DFT results

HSE06 hybrid DFT gives HoOBr (space group R-3m) (remark: 4f levels left out) a calculated band gap of 4.9 eV.
r2SCAN meta-GGA gives W$_{2}$Ga$_{2}$Al$_{2}$Si (space group C2/m) a calculated band gap of 0.0 eV.